[r2SCAN+rVV10] freestanding Hf0.5Zr0.5O2 membrane with (111) faces and 5 cation layers, derived from the monoclinic P21/c polymorph, Hf and Zr in alternate planes, with 4 × (O replaced by 2 F) on each face per 49 Å² cell (remark: not checked against measurements): mean bond length of F bound to 1 cation (at the face with the lower vacuum level) = 1.90 Å, mean Bader charge of F bound to 1 cation (at the face with the lower vacuum level) = -0.66 e, mean bond length of F bound to 2 cations (at the face with the lower vacuum level) = 2.15 Å, mean Bader charge of F bound to 2 cations (at the face with the lower vacuum level) = -0.73 e, mean bond length of F bound to 3 cations (at the face with the lower vacuum level) = 2.20 Å, mean Bader charge of F bound to 3 cations (at the face with the lower vacuum level) = -0.77 e
[r2SCAN+rVV10] freestanding ZrO2 membrane with (001) faces and 8 cation layers, derived from the monoclinic P21/c polymorph, with 2 × (O replaced by 2 F) on each face per 27 Å² cell (remark: not checked against measurements): mean bond length of F bound to 1 cation (at the surface) = 1.89 Å, mean Bader charge of F bound to 1 cation (at the surface) = -0.65 e, mean bond length of F bound to 2 cations (at the surface) = 2.10 Å, mean Bader charge of F bound to 2 cations (at the surface) = -0.75 e, mean bond length of O bound to 3 cations (at the surface) = 2.11 Å, mean Bader charge of O bound to 3 cations (at the surface) = -1.31 e